First-principles data

Crystal  Space group  Method  Remark  Formation enthalpy [eV/atom]
Y2Ag2Te3Se  Cm  PET-MAD-S 1.6 (machine-learned potential)  -  -1.19
Sn2CdS2Se  P3m1  DFT-PBEsol  -  -0.47
beryllium silicide (Be2Si)  Fm-3m  DFT-PBEsol  -  0.23
cadmium nickel silicide (Cd2Ni3Si)  R-3m  DFT-HSE06  -  -0.24
sodium silver chloride (Na2AgCl3)  Immm  SevenNet-l3i5+D3(BJ) (machine-learned potential)  -  -1.47
Fe6BSiGe  P-6  DFT-PBEsol  -  -0.32
YInW2O8  P-3m1  DFT-PBEsol  -  -2.33
cobalt palladium boride (CoPdB2)  Amm2  DFT-HSE06  -  0.03
W2Ru3Ir3 intermetallic  Amm2  r2SCAN+SOC  -  -0.28
Ag3As11  Cm  DFT-PBEsol  -  0.08
Li3Zn intermetallic  P4/mmm  DFT-r2SCAN  -  -0.06
ScBi3Se4Te2  Cm  DFT-r2SCAN  doubtful: it includes the strain energy of another functional's geometry  -0.69
molybdenum tantalum selenide (MoTaSe4)  P-6m2  SCAN  doubtful: it includes the strain energy of another functional's geometry  -0.76
Ru3Al2Sn  P-3m1  DFT-r2SCAN  -  -0.51
barium lanthanum oxide (BaLa2O4)  Cmcm  DFT-r2SCAN  -  -3.39
PtZnAg2 intermetallic  P-6m2  DFT (LDA)  -  -0.06